Computed values

Calculations on the reaction Si-H* + TiCl4 → Si-TiCl3* + HCl (ligand exchange on a hydrogen-ended surface) on Si0.5Ge0.5(100)-(2×1) slab whose dimer atoms each carry one H (surface cell area 1.22 nm²) with RPBE//r2SCAN+rVV10 (remark: not checked against measurements; one random arrangement of the alloy) yield an adsorption energy before reaction (negative if bound) of 0.50 eV, a reaction energy after desorption of the gaseous product, relative to the separated reactants of 1.51 eV, a reaction energy from separated reactants to adsorbed products, before desorption of 1.90 eV and a desorption energy of the gaseous product of -0.39 eV. With ωB97M-V//r2SCAN+rVV10 with a CCSD(T) cluster correction, we obtain for the etch step (*O)SiF3 + HF(g) → *OH + SiF4(g) (HF breaking the last Si-O back bond; once the site has reacted with 2 HF) on silanol-terminated alpha-cristobalite SiO2 (101) surface, 4.9 OH nm⁻², all single silanols (surface unit cell of 1.63 nm²) (remark: not checked against measurements) an adsorption energy before reaction (negative if bound) of -0.60 eV, a ΔEr from isolated reactants to desorbed products of -0.05 eV, a reaction energy from the separated reactants to the adsorbed products, before desorption of -0.33 eV and a product desorption energy of 0.27 eV. Calculations on the etch step CCl4(g) → CCl3 (near the surface, with no covalent bond to it) + Cl (on 1 Si), where the CCl3 is held as a cation (CCl4 breaking its C-Cl bond) on pristine β-Si3N4(0001) (1.50 nm² supercell) with RPBE//r2SCAN+rVV10 (remark: not checked against measurements; the surface is metastable, as it has a lower form) yield a reactant adsorption energy (negative if bound) of 0.01 eV and a ΔE (separated reactants → product) of -0.20 eV. With r2SCAN+rVV10, we obtain for the reaction AsH3(g) → AsH2* + H* (dissociative adsorption; AsH2 goes to the Si adatom and H to the Si rest atom) at an adatom and the nearest rest atom (bare Si and bare Si) on bare Si(111)-(2×2) surface with adatoms (surface cell area 1.54 nm²) (remark: not checked against measurements) an adsorption energy before reaction (negative if bound) of -0.30 eV and a reaction energy ΔE, separated reactants → product of -2.12 eV. Calculations on the reaction H(g) + H* → H2(g) (abstraction by a radical) at a surface N atom on AlN(000-1) surface with hydrogen adatoms (0.75 ML H coverage, 1.00 nm² surface cell) with HSE06-D3(BJ)//r2SCAN+rVV10 (remark: not checked against measurements) yield an adsorption energy before reaction (negative if bound) of -0.01 eV, a reaction energy after desorption of the gaseous product, relative to the separated reactants of 0.32 eV, a reaction energy from separated reactants to adsorbed products, before desorption of 0.23 eV and a desorption energy of the gaseous product of 0.09 eV. Calculations on the reaction C2H2(g) → C2H2* (addition to dangling bonds; one C atom bonds to each site) at an atom of a step's edge and a top atom bonded to it (bare Si and bare C) on otherwise H-passivated 4H-SiC(000-1) surface with bilayer-high steps (surface cell area 2.62 nm²) with ωB97M-V//r2SCAN+rVV10 (remark: not checked against measurements) yield an adsorption energy before reaction (negative if bound) of -0.44 eV and a reaction energy ΔE, separated reactants → product of -2.81 eV. Calculations on the reaction SnH4(g) → SnH3* + H* (dissociative adsorption) at two bonded surface atoms (bare Ge and bare Ge) on otherwise H-covered Ge(110) (1.36 nm² cell) with rev-vdW-DF2//r2SCAN+rVV10 (remark: not checked against measurements) yield an adsorption energy before reaction (negative if bound) of -0.37 eV and a reaction energy ΔE, separated reactants → product of -1.57 eV. Calculations on the reaction O-H* + Si(OEt)4 → O-Si(OEt)3* + EtOH (first ligand exchange) on amorphous InGaZnO4 with 6.9×10¹⁴ OH/cm² (surface cell area 1.16 nm²) with r2SCAN+rVV10 (remark: not checked against measurements; a more strongly bound state lies off this path; one patch of a glass that a learned potential made) yield an adsorption energy before reaction (negative if bound) of -1.29 eV. With rev-vdW-DF2//r2SCAN+rVV10, we obtain for the ligand transfer F* + AlCl(CH3)2 → CH3* + AlFCl(CH3), which hands CH3 to a top Zr atom (originally bonded to 5 F and 3 O) on fluorinated monoclinic ZrO2(-111), with 18.0 F per nm² (1.33 nm² cell) (remark: not checked against measurements; the starting site has a lower form; the surface is metastable, as it has a lower form) an adsorption energy before reaction (negative if bound) of -1.19 eV, a ΔEr from isolated reactants to desorbed products of 0.36 eV, a reaction energy from the separated reactants to the adsorbed products, before desorption of -0.84 eV and a product desorption energy of 1.20 eV.